Calculated properties

According to DFT-r2SCAN, the (10-10) surface of trigonal magnesium zinc oxide (MgZn7O8) (space group P3m1) (terminated by Zn2O2 over MgZnO2, from the bulk band edges) has an electron affinity χ of 4.78 eV.

At the r2SCAN+U+rVV10 level, the (001) surface of CsTi2Cl7 (space group P21/m) (ending in CsCl3 over Ti2Cl, from the bulk band edges) shows an electron affinity χ of 4.02 eV.

According to r2SCAN+rVV10, the rhombohedral Zr2PSe2 (0001) surface (space group R-3m) (terminated by Se over Zr) has a cleavage energy per unit area of 23.2 meV/Å² and a direction-averaged surface stress (tensile positive) of 0.0 N/m.

At the r2SCAN with HSE06 band edges level, the Ca self-interstitial in cubic antiperovskite Ca3GeO (Δμ at the growth limit of lowest defect ΔHf) (remark: further charges may be stable) shows a defect formation energy with EF halfway between the VBM and CBM of 4.92 eV.